Simulation summary

Co5Si (space group P4/mmm) was studied in HSE06 (remark: doubtful: the cells may be in different spin or electronic states, so their differences needn't come from the stated change), where its density of electronic states g(E) within roughly 0.2 eV on either side of the Fermi level equals 0.391 states/eV per atom, its spin polarization near E<sub>F</sub> equals -40.97 % and its largest on-site spin moment equals 2.093 μ_B.
Within r²SCAN, the (100) facet of MoTi (space group Pmmn, No. 59) (8.9 Å film) is found to have a density of electronic states g(E) within roughly 0.2 eV on either side of the Fermi level of 1.308 states/eV per atom.
The (001) facet of Ga<sub>2</sub>Ni<sub>8</sub>Sb (space group C2/m, No. 12) (5.5 Å film) was studied in HSE06, where its density of electronic states g(E) within roughly 0.2 eV on either side of the Fermi level equals 0.650 states/eV per atom.
A (10-11) slab of TaTi<sub>2</sub> (about 9 Å thick, with Hf for the outermost Ti) was studied in HSE06, where its density of electronic states g(E) within roughly 0.2 eV on either side of the Fermi level equals 1.014 states/eV per atom.
Within PBEsol, the (101) facet of Hf<sub>2</sub>InRh<sub>2</sub> (space group P4/mbm, No. 127) (10.3 Å film) (remark: doubtful) is found to have a density of electronic states g(E) within roughly 0.2 eV on either side of the Fermi level of 0.652 states/eV per atom.
Within optB86b-vdW, the (110) facet of LaSb (space group P4/mmm, No. 123) (11.7 Å film) (remark: doubtful) is found to have a density of electronic states g(E) within roughly 0.2 eV on either side of the Fermi level of 0.530 states/eV per atom.
The (010) facet of MoTaW<sub>2</sub> (space group Imm2, No. 44) (6.7 Å film) was studied in r²SCAN (remark: doubtful), where its density of electronic states g(E) within roughly 0.2 eV on either side of the Fermi level equals 0.881 states/eV per atom.
The (101) facet of AgPdZr<sub>4</sub> (space group P4/mmm, No. 123) (12.6 Å film) was studied in r²SCAN, where its density of electronic states g(E) within roughly 0.2 eV on either side of the Fermi level equals 0.799 states/eV per atom.
Within PBEsol, the (101) facet of MoPt (space group P4/mmm, No. 123) (9.0 Å film) is found to have a density of electronic states g(E) within roughly 0.2 eV on either side of the Fermi level of 0.994 states/eV per atom.
Within LDA, a 2D form of Nb<sub>2</sub>Se (space group P4/nmm, No. 129) (3 layers) is found to have a density of electronic states g(E) within roughly 0.2 eV on either side of the Fermi level of 0.665 states/eV per atom.
Within MS0, the (100) facet of B<sub>2</sub>CNi<sub>2</sub>Yb (space group I4/mmm, No. 139) (6.9 Å film) is found to have a density of electronic states g(E) within roughly 0.2 eV on either side of the Fermi level of 0.300 states/eV per atom.
The (101) surface of NiCu4 (space group I4/mmm) (5.0 Å film) was studied in r2SCAN+rVV10, where its density of electronic states g(E) within roughly 0.2 eV on either side of the Fermi level equals 0.678 states/eV per atom.
Within HSE06, the (110) facet of GePtRh (space group F-43m, No. 216) (8.1 Å film) is found to have a density of electronic states g(E) within roughly 0.2 eV on either side of the Fermi level of 0.349 states/eV per atom.
AgMgSr (space group P4/nmm, No. 129) was studied in rev-vdW-DF2, where its density of electronic states g(E) within roughly 0.2 eV on either side of the Fermi level equals 0.672 states/eV per atom.
Within PBEsol, a (0001) slab of Ti<sub>2</sub>W<sub>3</sub> (about 9 Å thick ({111} on the underlying cubic axes), with Ta for the outermost Ti) is found to have a density of electronic states g(E) within roughly 0.2 eV on either side of the Fermi level of 0.752 states/eV per atom.
LaPdAuGe2 (space group P4/nmm) was studied in r2SCAN+SOC, where its density of electronic states g(E) within roughly 0.2 eV on either side of the Fermi level equals 0.381 states/eV per atom.
Within r2SCAN+rVV10, a 2D form of ClSc (space group R-3m, No. 166) (1 layer) is found to have a density of electronic states g(E) within roughly 0.2 eV on either side of the Fermi level of 1.637 states/eV per atom.
The (110) surface of TiPdZnAl (space group F-43m) (8.7 Å film) was studied in HSE06, where its density of electronic states g(E) within roughly 0.2 eV on either side of the Fermi level equals 0.256 states/eV per atom.
Within HSE12s, the (001) facet of Re<sub>4</sub>Si<sub>2</sub>Y (space group P4<sub>2</sub>/mnm, No. 136) (10.3 Å film) is found to have a density of electronic states g(E) within roughly 0.2 eV on either side of the Fermi level of 0.365 states/eV per atom.
Within r²SCAN, the (100) facet of CoMn<sub>2</sub>Ni (space group I-4m2, No. 119) (7.0 Å film) is found to have a density of electronic states g(E) within roughly 0.2 eV on either side of the Fermi level of 0.664 states/eV per atom, a spin polarization near E<sub>F</sub> of -52.28 % and a largest on-site spin moment of 4.097 μ_B.
The (010) facet of Au<sub>5</sub>Hf (space group Cmmm, No. 65) (18.1 Å film) was studied in MS-PBEl, where its density of electronic states g(E) within roughly 0.2 eV on either side of the Fermi level equals 0.458 states/eV per atom.
The (101) facet of NiTi<sub>2</sub> (space group I4/mcm, No. 140) (13.2 Å film) was studied in HSEsol, where its density of electronic states g(E) within roughly 0.2 eV on either side of the Fermi level equals 0.795 states/eV per atom.
The (101) surface of VIr3In2 (space group P4/mmm) (8.4 Å film) was studied in PBEsol, where its density of electronic states g(E) within roughly 0.2 eV on either side of the Fermi level equals 0.800 states/eV per atom.
Within LDA, a 2D form of Se<sub>4</sub>SnTa (space group C2/m, No. 12) (1 layer) is found to have a density of electronic states g(E) within roughly 0.2 eV on either side of the Fermi level of 0.443 states/eV per atom.
Within r²SCAN, the (001) facet of TiV (space group P4/nmm, No. 129) (12.9 Å film) is found to have a density of electronic states g(E) within roughly 0.2 eV on either side of the Fermi level of 1.513 states/eV per atom.
B<sub>2</sub>CNi<sub>2</sub>Tb (space group I4/mmm, No. 139) was studied in PBEsol+SOC, where its density of electronic states g(E) within roughly 0.2 eV on either side of the Fermi level equals 1.467 states/eV per atom, its largest on-site spin moment equals 5.718 μ_B and its largest magnitude of the atomic orbital moment μ<sub>L</sub> equals 1.495 μ_B.
Within PBEsol, a (11-20) slab of AgCu<sub>2</sub> (about 8 Å thick ({211} on the underlying cubic axes), with Pt for the outermost Ag) is found to have a density of electronic states g(E) within roughly 0.2 eV on either side of the Fermi level of 0.292 states/eV per atom.
Within HSE12, the (100) facet of IrPtSi<sub>2</sub>Y (space group P4/nmm, No. 129) (6.1 Å film) is found to have a density of electronic states g(E) within roughly 0.2 eV on either side of the Fermi level of 0.570 states/eV per atom.
Within MS-PBEl, the (100) surface of Y3Pd2 (space group P4/mbm) (7.7 Å film) is found to have a density of electronic states g(E) within roughly 0.2 eV on either side of the Fermi level of 1.092 states/eV per atom.
The (0001) surface of RhAl3 (space group P63/mmc) (11.6 Å film) was studied in r2SCAN+rVV10, where its density of electronic states g(E) within roughly 0.2 eV on either side of the Fermi level equals 0.509 states/eV per atom.
MgIr2In (space group Fm-3m) was studied in PBEsol, where its density of electronic states g(E) within roughly 0.2 eV on either side of the Fermi level equals 0.300 states/eV per atom and its average Fermi velocity equals 8.668 10⁵ m/s.
The (100) facet of MgPSn (space group P4/nmm, No. 129) (8.8 Å film) was studied in PBEsol (remark: doubtful), where its density of electronic states g(E) within roughly 0.2 eV on either side of the Fermi level equals 0.299 states/eV per atom.